{"compound": "Ge-N bond-breaking reaction in wet etching of an oxidized germanium nitride surface (modeled as the cluster Ge(OH)₃-NH₂) by aqueous HCl", "system": "3 further explicit waters, etchant at 1 mol/L, its parts already together, associative path", "method": "ωB97M-V/SMD//B3LYP-D4", "remark": "this method missed its lab check", "effective activation Gibbs energy at 25 °C (maximum rise above the lowest preceding minimum, reactants and off-path minima included) [kJ mol⁻¹]": 37.1, "log10 of the reaction rate per bond in 1/s from the Eyring equation at 25 °C with the preassociated etchant complex at 1 M": 6.3}
{"compound": "HfZrO4", "space_group": "Pc", "system": "La on Hf's site next to interstitial H, polar orthorhombic phase, Hf and Zr in alternate (001) planes, charge 0, C1 symmetry, local vibrational mode: the 2nd highest of 2, a bend or wag of H across its bond to O", "method": "PBEsol at r2SCAN's lattice", "harmonic vibrational wavenumber [cm^-1]": 921}
{"compound": "single As atom adsorbed on a free-standing β-arsenene monolayer", "method": "HSE06", "remark": "depends on the cell's size; not checked against measurements", "binding energy of the free neutral atom to the sheet (positive if bound) [eV]": 1.25}
{"compound": "Cl⁺ fragment ion production via e⁻ + IrO₂Cl₂ → IrO₂Cl + Cl⁺ + 2e⁻ in the gas phase", "method": "ωB97M-V//ωB97X-D3(BJ)", "remark": "not checked against measurements", "thermodynamic energy threshold E_thr at 0 K [eV]": 14.30}
{"compound": "ZnO", "space_group": "P63mc", "system": "Sb on O's site at the inversion domain boundary of the type IDB* on (10-10), charge -1", "method": "r2SCAN", "remark": "not checked against measurements", "ΔE_seg (site adjacent to the fault plane, nearest position, negative = segregation favored) [eV]": 0.106, "minimum segregation energy among sites near the fault, negative if attractive [eV]": -0.090}
{"compound": "baddeleyite-type hafnium oxide", "system": "substitutional B impurity at the Hf site (B_Hf), charge -1", "method": "r2SCAN", "remark": "such values missed their lab check, which had only other elements; the frozen core may make Hf's shifts 10 to 20% too large", "initial-state Hf 4f core-level shift ΔE_B with respect to the perfect crystal for the atom at 3.9 Å from the defect centre [eV]": -0.45}
{"compound": "substitutional Cu on the Ru site at the Σ5(310)[001] symmetric tilt grain boundary of CsCl-type RuAl", "system": "1.18 solute atoms per nm²", "method": "LAK + Landauer transport", "remark": "the same calculation in r2SCAN missed its lab check on pure metals' clean boundaries; the solute hardly binds there; the solute's site lies off the boundary plane; may not be converged", "solute contribution to the specific grain boundary resistance [fΩ m²]": -0.25, "areal resistance [fΩ m²]": 2.32, "mean electron reflection probability [%]": 75.1, "Landauer G/A [×10¹⁵ S/m²]": 0.3234}
{"compound": "the gas-phase oxidative addition Ir(Me-amd)(CO)2 + HCl → IrH(Me-amd)Cl(CO)2", "system": "Me-amd: N,N'-dimethylacetamidinate", "method": "ωB97M-V//ωB97X-D3(BJ)", "remark": "this method missed its lab check on activation energies", "enthalpic barrier at 298 K from infinitely separated reactants along the singlet reaction path [kJ mol⁻¹]": 47.9}
{"compound": "β-silicon nitride", "space_group": "P6₃/m, No. 176", "system": "H–O complex (Hᵢ–Oᵢ), net spin 1 μB at charge -2 and 0 μB at charge -3, in a metastable form at charge -3", "method": "r2SCAN", "remark": "one charge is never the lowest (negative U); the pair isn't bound at some charges; one charge would lose its carrier to a band", "configuration coordinate displacement ΔQ for the -2/-3 transition [amu^½ Å]": 2.68, "largest atom displacement on changing charge state, -2/-3 [Å]": 0.26}
{"compound": "diamond cubic Si", "space_group": "Fd-3m", "system": "Ge on Si's site next to a vacancy of Si, in its lowest form at each charge", "method": "HSE06", "remark": "the spin is unsure", "E(1−/0) - E_VBM [eV]": 0.83, "∂(ε(0/-1) − E_VBM)/∂P [meV/GPa]": 12, "pressure coefficient of the (0/-1) transition level relative to the conduction band, as depth below the CBM [meV/GPa]": -29}
{"compound": "t-HfO₂:Fe (P42/nmc) with 18.8% Fe on the cation sublattice and 4.69% charge-compensating V_O on the O sublattice", "system": "stress-free, one quasi-random Hf26Fe6O61 cell", "method": "HSE06 on r2SCAN+rVV10 geometries", "remark": "not checked against measurements; the tetragonal cell is distorted, and is tetragonal only on average", "top of the occupied states relative to that of the polar Pca2_1 phase, anion-aligned [eV]": 0.01, "ΔE_C relative to the polar Pca21 phase (aligned at the anions) [eV]": 0.19}
{"compound": "decomposition of surface-bound CFCOH to surface-bound CFCO and hydrogen adatom on Rh(211)", "method": "optB88-vdW//rev-vdW-DF2", "remark": "the same calculation in rev-vdW-DF2 missed its lab check", "forward activation barrier from the adsorbed reactant [eV]": 0.85, "transition-state energy referenced to the vapour-phase reactant [eV]": -3.73}
{"compound": "molybdenum phosphide", "space_group": "P6̄m2, No. 187", "system": "suspended (0001)-oriented film, 1.11 nm in thickness,, 7 atomic layers, both faces Mo-terminated, with 5.5 F atoms/nm² adsorbed in an ordered layer on the top face, 300 K, current along [1-100]", "method": "PBEsol on rescaled r2SCAN geometries", "remark": "not checked against measurements; functionals differ widely on its moments", "G_ball/W [G₀/nm]": 9.28, "ballistic conductance per unit cross-sectional area [×10¹⁵ S/m²]": 0.651, "bulk-normalized ballistic conductance per area": 1.05, "σ/σ_bulk (same constant τ)": 0.470, "ballistic conductance relative to the clean film along the same crystal direction": 0.934}
{"compound": "aqueous cleavage of the Zn-O bond of Zn(OH)(H2O)2-OGa(OH)2(H2O) (a cluster model of an oxide of In, Ga, Zn or Sn, such as IGZO or ITO) by H2O2 (keeping its O-O bond)", "system": "3 further explicit waters, etchant at 1 mol/L, a path on which the metal first binds the new group", "method": "ωB97M-V/C-PCM//B3LYP-D4", "remark": "this method missed its lab check; includes the metal's uptake of water; the metal may hold too few waters; forms with a further bridge, which can be much lower, were left out", "ΔG of the reactant complex vs. separated reactants (25 °C) [kJ mol⁻¹]": -4.8, "ΔG_TS1 vs. isolated reactants (Zn–O bond making plus 2 H transfers, T = 25 °C) [kJ mol⁻¹]": 7.5, "relative free energy of the pre-cleavage intermediate carrying a new non-aqua ligand on the metal (25 °C, sum of isolated reactants set to zero) [kJ mol⁻¹]": -10.0, "Gibbs energy of the Zn–O cleavage transition state (TS2) at 25 °C measured from the reactants at infinite separation [kJ mol⁻¹]": 14.9, "relative Gibbs energy of the post-reaction complex (25 °C, separated reactants as zero) [kJ mol⁻¹]": 15.4}
{"compound": "amorphous indium-zinc oxide (1:1 In:Zn)", "system": "In atom (bonded to 5 O; 2.83 Å from the defect) at interstitial H (charge -1; as H on metal; nearest metals Zn at 1.7 Å, Zn at 1.8 Å, In at 2.8 Å, Zn at 2.9 Å and Zn at 3.1 Å)", "method": "LAK on r2SCAN geometries", "remark": "such values missed their lab check, which had only other elements; a learned potential made the glass; usually not the lowest form at this charge; the sign means little, as η is near 1", "¹¹⁵In quadrupolar coupling constant C_Q [MHz]": -169}
{"compound": "clean Si-Co-Si trilayer-terminated CoSi₂(111)", "system": "C atom (bonded to 3 H and C) of intact adsorbed EtCOOH, coverage 0.91 per nm²", "method": "r2SCAN ΔSCF on r2SCAN+rVV10 geometries", "remark": "not checked against measurements; at best metastable, as a reacted form is lower", "initial-state part of the C 1s shift (relative to C bonded to 3 H and C in gaseous EtCOOH, after adding the adsorbate-free surface's work function) [eV]": 1.46}
{"compound": "Cl⁺ fragment ion production via e⁻ + HfCl₄(PH₃) → HfCl₃(PH₃) + Cl⁺ + 2e⁻ in the gas phase", "method": "r2SCAN-D4//ωB97X-D3(BJ)", "remark": "not checked against measurements", "thermodynamic energy threshold E_thr at 0 K [eV]": 18.08}
{"compound": "AlB2-type vanadium diboride", "system": "r2SCAN structure", "method": "r2SCAN + Boltzmann transport with a constant mean free path", "remark": "this method missed its lab check; the bands' parts of the mean Hall coefficient nearly cancel, so unequal scattering could change even its sign", "ordinary R_H (B ∥ a, B → 0, 295 K) [×10⁻¹⁰ m³/C]": -0.215, "295 K low-field ordinary Hall coefficient (B along c, electrons negative, holes positive) [×10⁻¹⁰ m³/C]": -0.190, "ordinary Hall effect (OHE) coefficient averaged over orientations at 295 K (weak field, negative for electrons) [×10⁻¹⁰ m³/C]": -0.207}
{"compound": "gaseous As(SH)3", "system": "name: tris(sulfanyl)arsine", "method": "PBE0-D3(BJ)//ωB97X-D3(BJ)", "remark": "not checked against measurements", "ionization energy without geometry relaxation [eV]": 8.76, "adiabatic ionization potential [eV]": 8.61, "adiabatic electron affinity (EA_a) [eV]": 0.98, "first VDE of the corresponding monoanion [eV]": 2.63}
{"compound": "amorphous indium-zinc oxide (1:3 In:Zn)", "system": "O atom (bonded to 2 In and 1 Zn; 2.56 Å from the defect) at interstitial H (charge +1; as a hydroxyl; nearest metals Zn at 2.3 Å, In at 2.5 Å, Zn at 2.7 Å, Zn at 2.7 Å and Zn at 2.8 Å)", "method": "LAK on r2SCAN geometries", "remark": "such values missed their lab check; a learned potential made the glass; includes a lasting rearrangement of the glass", "¹⁷O QCC (C_Q) [MHz]": 3.67}
{"compound": "antimony atom replacing molybdenum in a free-standing 2H-MoSe₂ monolayer", "method": "HSE06", "remark": "not checked against measurements", "formation energy when neutral (from solid Sb and bcc Mo) [eV]": 5.12}
{"compound": "added Ir atom in a-SiCN:H (H content 39 at.%)", "system": "charge +1, Fermi level at mid-gap, mean over cells' lowest sites", "method": "HSE06 on r2SCAN geometries", "remark": "not checked against measurements; the glass is a bond-switching model; the glass settled further in some cells", "solution energy relative to a free Ir atom [eV]": -4.54}
{"compound": "atomic H adlayer on the Mo/Si-terminated (110) surface of tetragonal MoSi₂", "system": "1.25 nm² cell", "method": "rev-vdW-DF2", "Φ at 0.8 adsorbates per nm² [eV]": 4.63, "average QTAIM (Bader) charge per adsorbate at 0.8 nm⁻² [e]": -0.34, "Φ at 2.4 adsorbates per nm² [eV]": 4.61, "average QTAIM (Bader) charge per adsorbate at 2.4 nm⁻² [e]": -0.40, "Φ at 5.6 adsorbates per nm² [eV]": 5.18, "average QTAIM (Bader) charge per adsorbate at 5.6 nm⁻² [e]": -0.38}
{"compound": "gaseous MoCl(CO)4⁻", "system": "singlet, anion of: tetracarbonylchloromolybdenum", "method": "ωB97X-D3(BJ)", "ZPE correction [eV]": 0.931}